DFT results

I2 stacking fault on (0001) in a random wurtzite Al0.5In0.5N alloy, without segregation by HSE06 on r²SCAN geometries (remark: the same calculation in r2SCAN missed its lab check; one plane may not have kept its fault) => γSF 106 mJ/m²
GaP (P63mc), extrinsic stacking fault on (0001) by HSE06 on r²SCAN geometries (remark: not checked against measurements) => fault energy per unit area -64.3 mJ/m²
GaSb (F-43m), intrinsic stacking fault on (111), with 10×10²⁰ free electrons per cm³ by HSE06 on r²SCAN geometries (remark: not checked against measurements) => fault energy per unit area 35.7 mJ/m²
hexagonal InN (indium mononitride) (P6_3mc), (10-10) IDB*, with 10×10²⁰ free holes per cm³ by r2SCAN (remark: not checked against measurements) => fault energy per unit area 208 mJ/m²
RuSi (Pm-3m), antiphase boundary on (112), with a shift of 1/2[11-1], after sliding sideways from the ideal structure by r2SCAN (remark: this method missed its lab check) => fault energy per unit area 942 mJ/m²
hexagonal Zr (zirconium) (P6_3/mmc), (0001) intrinsic stacking fault with ...ABABCBCB... stacking by LDA on r²SCAN geometries (remark: not checked against measurements) => fault energy per unit area 151 mJ/m²
AlAs (F-43m), intrinsic stacking fault on (111), with 10×10²⁰ free electrons per cm³ by LDA on r²SCAN geometries (remark: not checked against measurements) => fault energy per unit area 46.6 mJ/m²
hexagonal AlN (aluminium nitride) (P6_3mc), (0001) intrinsic stacking fault with ...ABABCBCB... stacking, under 3% tensile strain along the plane's normal, counting the work against that constant stress by HSE06 on r²SCAN geometries (remark: not checked against measurements) => fault energy per unit area 80.8 mJ/m²
tetragonal TiAl (titanium monoaluminide) (P4/mmm), antiphase boundary with (100) as its boundary plane, with a shift of 1/2[011] by PBEsol on r²SCAN geometries (remark: the same calculation in r2SCAN missed its lab check) => fault energy per unit area 314 mJ/m²
hexagonal Ge (germanium) (P6_3/mmc), I3 (T2) fault on the (0001) plane by LDA on r²SCAN geometries (remark: not checked against measurements) => fault energy per unit area -85.1 mJ/m²
hexagonal GaN (gallium mononitride) (P6_3mc), (0001) I2 intrinsic stacking fault, under 2% tensile biaxial strain in the plane by LDA on r²SCAN geometries (remark: not checked against measurements) => fault energy per unit area 47.6 mJ/m²
intrinsic stacking fault (ISF) on (111) in random fcc Cu0.75Pt0.25, without segregation by r2SCAN (remark: this method missed its lab check) => γSF 65.9 mJ/m²
cubic BAs (boron monoarsenide) (F-43m), antiphase boundary with (112) as its boundary plane, mean of two inequivalent boundaries by LDA on r²SCAN geometries (remark: not checked against measurements) => fault energy per unit area 726 mJ/m²
hexagonal SiC (carborundum) (P6_3mc), single Shockley stacking fault (1SSF) (4,2) on the (0001) plane, 6H polytype, Zhdanov numbers counted towards the Si face, with 2×10²⁰ free holes per cm³ by LDA on r²SCAN geometries (remark: not checked against measurements) => fault energy per unit area 2.8 mJ/m²
cubic InP (indium monophosphide) (F-43m), (111) intrinsic stacking fault, under 2% compressive biaxial strain in the plane by r2SCAN (remark: not checked against measurements) => fault energy per unit area 13.1 mJ/m²
the intrinsic stacking fault on (111) in a random fcc Au0.75Pd0.25 alloy, without segregation by r2SCAN (remark: this method missed its lab check) => γSF 76.0 mJ/m²
cubic ZnTe (zinc telluride) (F-43m), three-layer twin on (111), both faces together by LDA on r²SCAN geometries (remark: not checked against measurements) => fault energy per unit area 22.8 mJ/m²
cubic InAs (indium monoarsenide) (F-43m), (111) intrinsic stacking fault, with 10×10²⁰ free electrons per cm³ by LDA on r²SCAN geometries (remark: not checked against measurements) => fault energy per unit area 47.3 mJ/m²
cubic HfC (hafnium(IV) carbide) (Fm-3m), coherent (111) twin boundary with anions at the boundary plane by PBEsol on r²SCAN geometries (remark: not checked against measurements) => fault energy per unit area 1914 mJ/m²
C (Fd-3m), coherent twin boundary on (111), with 10×10²⁰ free holes per cm³ by PBEsol on r²SCAN geometries (remark: not checked against measurements) => fault energy per unit area 96.6 mJ/m²
ZnSe (F-43m), antiphase boundary on (112), after sliding sideways from the ideal structure, mean of two inequivalent boundaries by HSE06 on r²SCAN geometries (remark: not checked against measurements; the two boundaries charge each other, so it depends on their spacing) => fault energy per unit area 1935 mJ/m²
cubic BN (boron nitride) (F-43m), (111) intrinsic stacking fault, under 2% compressive biaxial strain in the plane by r2SCAN (remark: not checked against measurements) => fault energy per unit area 152 mJ/m²
I2 stacking fault on (0001) in a random wurtzite Ga0.917B0.083N alloy, without segregation by PBEsol on r²SCAN geometries (remark: the same calculation in r2SCAN missed its lab check; one plane may not have kept its fault) => γSF 29.5 mJ/m²
I2 stacking fault on (0001) in a random wurtzite Al0.833Y0.167N alloy, without segregation by PBEsol on r²SCAN geometries (remark: the same calculation in r2SCAN missed its lab check; one plane may not have kept its fault) => γSF 312 mJ/m²
hexagonal BeO (beryllium monoxide) (P6_3mc), (11-20) IDB* by HSE06 on r²SCAN geometries (remark: not checked against measurements) => fault energy per unit area 224 mJ/m²
cubic InSb (indium monoantimonide) (F-43m), CTB on (111), a rotation twin, under 2% compressive biaxial strain in the plane by HSE06 on r²SCAN geometries (remark: not checked against measurements) => fault energy per unit area 12.4 mJ/m²
cubic Rh (elemental rhodium) (Fm-3m), (111) intrinsic stacking fault, under 3% compressive strain along the plane's normal, counting the work against that constant stress by r2SCAN (remark: not checked against measurements) => fault energy per unit area 239 mJ/m²
the intrinsic stacking fault on (111) in a random fcc Al0.917Zn0.083 alloy, without segregation by PBEsol on r²SCAN geometries (remark: the same calculation in r2SCAN missed its lab check) => γSF 146 mJ/m²
hexagonal ZnO (zinc monoxide) (P6_3mc), (0001) intrinsic stacking fault with ...ABABCBCB... stacking, with 10×10²⁰ free electrons per cm³ by r2SCAN (remark: not checked against measurements) => fault energy per unit area 29.8 mJ/m²
intrinsic fault in the stacking of the (111) planes of a random zincblende In0.75Ga0.25P alloy, without segregation by PBEsol on r²SCAN geometries (remark: the same calculation in r2SCAN missed its lab check) => γSF 21.1 mJ/m²
cubic Au (gold) (Fm-3m), three-layer twin on (111), both faces together by RPBE on r²SCAN geometries (remark: not checked against measurements) => fault energy per unit area 25.3 mJ/m²
hexagonal ZnS (zinc monosulfide) (P6_3mc), (0001) intrinsic stacking fault with ...ABABCBCB... stacking by PBEsol on r²SCAN geometries (remark: not checked against measurements) => fault energy per unit area -7.3 mJ/m²